With RPBE//r2SCAN+rVV10, we obtain for the removal of one surface atom as ZrO2(g) on initially bare ZrN(100) after substitution of 9.5 N/nm² by O (periodic surface cell, 0.84 nm² in area) (remark: not checked against measurements; an upper bound) a removal energy (at the easiest site found, with any ligands taken from the surface) of 7.09 eV.
Calculations on a 3-atom Ir cluster on TiN(111), with a full layer of NH in the places of the next N with r2SCAN+rVV10 (remark: an idealized termination; this method missed its lab check; reactions weren't searched for, so a lower one may exist) yield an energy of a form that breaks surface bonds, relative to the lowest intact form of -4.00 eV.
Calculations on one Ne atom in amorphous GeSe2 (at one cell's lowest site, centred 3.58 Å from the nearest atom of the undisturbed glass, closest contact Ne to Se 3.58 Å) with r2SCAN+rVV10 (remark: not checked against measurements; a learned potential made the glass) yield a solution energy (from the free gas, negative if bound) of -0.13 eV and a zero-point correction to the solution energy of 0.01 eV.
Calculations on polar orthorhombic (Pca21) Hf0.5Zr0.5O2 with Mg on 6.25% of the cation sites and compensating vacancies on 3.12% of the O sites (ε_xx = ε_yy = 0% referred to the polar phase's (001) plane, this phase's own lowest-energy orientation, one SQS realization, Hf15Zr15Mg2O62) with HSE06 on r2SCAN+rVV10 geometries (remark: not checked against measurements) yield a computed band gap (counting any defect levels) of 5.38 eV.
Calculations on a knocked-on arsenic atom in AlAs (F-43m, No. 216) (one simulation of a primary knock-on atom with 4 bonds to aluminum, 0 K cell of 144 atoms, launched with 11.9 eV roughly 3° off [-1-1-1] and 3° from head-on toward a bonded neighbor, launch line passing 0.1 Å from the aluminum atom 2.5 Å ahead) with r2SCAN molecular dynamics yield a potential energy over the perfect crystal's (at 7.12 fs) of 1.16 eV, a potential energy over the perfect crystal's (at 9.26 fs) of 2.04 eV, a potential energy over the perfect crystal's (at 13.95 fs) of 4.14 eV, a potential energy over the perfect crystal's (at 19.43 fs) of 4.66 eV, a potential energy over the perfect crystal's (at 26.92 fs) of 4.01 eV and a potential energy over the perfect crystal's (at 40.55 fs) of 5.32 eV.
Calculations on the O vacancy paired with a substitutional Mg impurity at the Zr site in monoclinic O2Zr (P2_1/c, No. 14) (charge +1, spin 1/2, on the O site with 3 Zr at a mean 2.09 Å, about C1 symmetry, nucleus: Zr with 7 O at 2.09 to 2.34 Å, 3.9 Å from the atom with the most spin) with DD-PBE0 on HSE06 geometries (remark: this charge is never the stable one) yield a net spin on the atom (in its Voronoi cell) of -0.002 electrons.
With ωB97M-V/SMD//B3LYP-D4, we obtain for the intermediate in the aqueous cleavage of the Si-O bond of Si(OSiH3)3-OH (a cluster model of SiO2) by water (helped by HF) (3 further explicit waters, etchant at 1 mol/L, associative path; at this point: adduct) a Si-O Wiberg bond order (bond to the leaving group) of 0.34, an intrinsic atomic orbital charge on the central Si of 1.88 e and an intrinsic atomic orbital charge on the leaving O of -0.70 e.
With transition-state theory on HSE06//r2SCAN+rVV10 with r2SCAN+rVV10's prefactor, we obtain for a single Ag adatom on monolayer WSe2 under 3% of biaxial tension (remark: the same calculation in r2SCAN+rVV10 missed its lab check on barriers; only a scale, as the barrier is under 3 kT) a rate per path of hopping in the easiest direction (25 °C) of 1.3e+11 s⁻¹, a rate per path of hopping in the easiest direction (100 °C) of 2e+11 s⁻¹, a rate per path of hopping in the easiest direction (250 °C) of 3e+11 s⁻¹ and a rate per path of hopping in the easiest direction (400 °C) of 3.8e+11 s⁻¹.